First-principles data

Within r2SCAN+rVV10 and r2SCAN, Sr3GeSe4 in Pmm2, #25 is found to have a stiffness matrix element C11 of 84.1 GPa, a stiffness matrix element C12 of 15.8 GPa, a stiffness matrix element C13 of 40.2 GPa, a stiffness matrix element C22 of 109 GPa, a stiffness matrix element C23 of 14.0 GPa and a stiffness matrix element C33 of 78.8 GPa.
BaCuCoF6 in C2 was studied in r2SCAN+U and HSE06, where its stiffness matrix element C44 equals 27.8 GPa, its stiffness matrix element C55 equals 31.1 GPa, its stiffness matrix element C66 equals 8.8 GPa, its stiffness matrix element C15 equals 11.6 GPa, its stiffness matrix element C25 equals -15.9 GPa and its stiffness matrix element C35 equals 4.1 GPa.
Ca2MgSb2 in Cmc21 was studied in r2SCAN+rVV10 and r2SCAN, where its stiffness matrix element C44 equals 20.5 GPa, its stiffness matrix element C55 equals 33.3 GPa and its stiffness matrix element C66 equals 36.5 GPa.
Zn2SnSiN4 in I-4, #82 was studied in DFT-r2SCAN, where its stiffness matrix element C16 equals -1.8 GPa.